S8TaV2W (Pmm2, #25), (010) biaxial strain, ε∥ = +2.4%, ε⊥ = 0 by DFT-LDA → magnetization M 0.01 μ_B/atom
CoF6Pt (R-3, #148), under biaxial strain of +0.8% in the (10-10) plane by GGA-PBEsol → magnetization M 0.38 μ_B/atom
Ag3Ni (C2/m, #12) by DFT-LDA → magnetization M 0.00 μ_B/atom
Ni5In (C2/m) by HSE (remark: doubtful: the cell isn't fully relaxed) → magnetization M 0.69 μ_B/atom
Ga3VZr2 (R-3m, #166) by AM05 → magnetization M 0.04 μ_B/atom
Ba2FeO6Sb (Fm-3m, #225) by GGA-PBEsol (remark: not the ground state) → magnetization M 0.50 μ_B/atom
FeHf2Mn3 (R-3m, #166), under uniaxial strain of +2% in the [0001] direction by PBEsol+SOC → magnetization M 0.51 μ_B/atom
NbVF6 (I4/mmm) by LDA+U → magnetization M 0.00 μ_B/atom